First-principles data

Task: estimate the DD-r2SCANH with spin-orbit coupling result for InLiMo$_{2}$O$_{8}$ in C2/c.
Answer: DD-r2SCANH minimum direct gap minus fundamental gap 0.00 eV

Q: What does DD-r2SCANH with spin-orbit coupling give for CsF$_{4}$IO in Pnma?
A: The DD-r2SCANH minimum direct gap minus fundamental gap is 0.00 eV.

Q: What does DD-r2SCANH with spin-orbit coupling give for Al$_{2}$PSb in I$\bar{4}$2d?
A: The DD-r2SCANH minimum direct gap minus fundamental gap is 0.00 eV.

Task: estimate the DD-r2SCANH with spin-orbit coupling result for N$_{3}$NbSr$_{2}$ in C2/c.
Answer: DD-r2SCANH minimum direct gap minus fundamental gap 0.10 eV

Q: What does DD-r2SCANH with spin-orbit coupling give for CaNb$_{2}$O$_{4}$ in Pbcm?
A: The DD-r2SCANH minimum direct gap minus fundamental gap is 0.27 eV.

Task: estimate the DD-r2SCANH with spin-orbit coupling result for Ge$_{2}$O$_{6}$Zr in P$\bar{3}$1m.
Answer: DD-r2SCANH minimum direct gap minus fundamental gap 0.18 eV

Q: What does DD-r2SCANH with spin-orbit coupling give for NaY(SeO3)2 in Pna21?
A: The DD-r2SCANH minimum direct gap minus fundamental gap is 0.01 eV.

Task: estimate the DD-r2SCANH result for calcite-type AlBO3 in R-3c.
Answer: DD-r2SCANH minimum direct gap minus fundamental gap 0.11 eV